Calculated properties

With r2SCAN+U, we obtain for Fe4 O12 Pb1 V2 (R3m) a density of 4.96 g/cm³ and an energy above competing phases of 53 meV/atom.

Calculations on Ba2 Cr1 Fe1 O5 (P-62m) with r2SCAN+U yield a density of 5.47 g/cm³ and an energy above competing phases of -20 meV/atom.

Calculations on Ir3BSb (P21/m) with r2SCAN+rVV10 yield a density of 15.99 g/cm³, an energy above competing phases of 186 meV/atom, a cohesive energy of 6.43 eV/atom and a states at Fermi level of 0.64 per eV per atom.

Calculations on FeRu2 (Cmcm) with DFT (r2SCAN) yield a density of 11.02 g/cm³, an energy above competing phases of 88 meV/atom, a cohesive energy of 5.66 eV/atom and a states at Fermi level of 0.81 per eV per atom.

With DFT (r2SCAN), we obtain for Sc2 Sn1 (Pnma) a density of 4.77 g/cm³, an energy above competing phases of 61 meV/atom, a cohesive energy of 4.38 eV/atom and a states at Fermi level of 0.50 per eV per atom.

With r2SCAN+rVV10, we obtain for Au2 O3 Sn2 (I2_13) a density of 8.14 g/cm³, an energy above competing phases of 605 meV/atom, a cohesive energy of 3.97 eV/atom and a states at Fermi level of 0.17 per eV per atom.

Calculations on K2 Nb5 O9 (P4/mmm) with DFT (r2SCAN) yield a density of 5.52 g/cm³, an energy above competing phases of 12 meV/atom, a cohesive energy of 6.28 eV/atom and a states at Fermi level of 0.23 per eV per atom.

Calculations on O3 Ra1 Zr1 (Pm-3m) with DFT (r2SCAN) yield a density of 7.93 g/cm³, an energy above competing phases of -53 meV/atom and a cohesive energy of 6.65 eV/atom.

With r2SCAN+rVV10, we obtain for Zn2S3 (Pmn21) a density of 3.75 g/cm³, an energy above competing phases of 36 meV/atom and a cohesive energy of 3.26 eV/atom.

Calculations on pyrite iron disulfide (without spin polarization) with r2SCAN+rVV10 yield a density of 5.10 g/cm³ and a cohesive energy of 4.26 eV/atom. Experimentally, FeS2 (pyrite, Pa-3) has a density of 5 g/cm³ and a cohesive energy of 3.92 eV per atom.

With DFT (r2SCAN), we obtain for Hf1 Mg1 (P4/nmm) (without spin polarization) a density of 7.49 g/cm³, a cohesive energy of 4.04 eV/atom and a states at Fermi level of 0.376 per eV per atom.

Calculations on Ca1 Sn2 (C2/m) with r2SCAN+rVV10 yield a density of 5.75 g/cm³, an energy above competing phases of 98 meV/atom, a cohesive energy of 3.49 eV/atom and a states at Fermi level of 0.42 per eV per atom.

With r2SCAN+rVV10, we obtain for Ge1 Sb2 Se5 (P2_1/c) a density of 5.20 g/cm³, an energy above competing phases of 21 meV/atom and a cohesive energy of 3.17 eV/atom.

With DFT (r2SCAN), we obtain for Ba2PdTeO6 (I4/m) a density of 6.91 g/cm³, an energy above competing phases of 42 meV/atom and a cohesive energy of 4.66 eV/atom.

Calculations on Ir2VO7 (P4/nmm) with r2SCAN+rVV10 yield a density of 7.55 g/cm³, an energy above competing phases of 313 meV/atom, a cohesive energy of 5.17 eV/atom and a states at Fermi level of 0.22 per eV per atom.

Calculations on double perovskite Ca2CrOsO6 with DFT (r2SCAN) yield a density of 6.25 g/cm³, an energy above competing phases of -35 meV/atom and a cohesive energy of 5.72 eV/atom.

With r2SCAN+rVV10, we obtain for CoRhZrTe6 (Pm) a density of 7.39 g/cm³, an energy above competing phases of 30 meV/atom, a cohesive energy of 4.08 eV/atom and a states at Fermi level of 0.31 per eV per atom.

Calculations on Al1 N1 Sn1 (R-3m) with r2SCAN+rVV10 yield a density of 5.02 g/cm³, an energy above competing phases of 337 meV/atom, a cohesive energy of 4.78 eV/atom and a states at Fermi level of 0.28 per eV per atom.

With DFT (r2SCAN), we obtain for niobium(III) oxide (C2/c) a density of 6.87 g/cm³, an energy above competing phases of 39 meV/atom, a cohesive energy of 6.82 eV/atom and a states at Fermi level of 0.22 per eV per atom.

Calculations on Cd3 Co1 Cr7 Fe1 S16 (P6_3mc) with DFT (r2SCAN) yield a density of 4.16 g/cm³, an energy above competing phases of 30 meV/atom and a cohesive energy of 3.93 eV/atom.

With r2SCAN+rVV10, we obtain for boron trifluoride (P2_1/c) a density of 2.26 g/cm³, an energy above competing phases of -1086 meV/atom and a cohesive energy of 5.22 eV/atom. When BF3 (phase not stated) is measured, the density is 1.87 g/cm³ (143 K, solid, relative density).

With DFT (r2SCAN), we obtain for Mo1 N4 Zn4 (P2_1/c) a density of 5.90 g/cm³, an energy above competing phases of 70 meV/atom, a cohesive energy of 3.66 eV/atom and a states at Fermi level of 0.05 per eV per atom.

With DFT (r2SCAN), we obtain for C2 V1 W1 (P6_3/mmc) (without spin polarization) a density of 11.17 g/cm³, a cohesive energy of 7.19 eV/atom and a states at Fermi level of 0.743 per eV per atom.

With DFT (r2SCAN), we obtain for Cu4 Ni5 V6 (P4_2/mnm) a density of 7.92 g/cm³, a cohesive energy of 4.47 eV/atom and a states at Fermi level of 0.776 per eV per atom.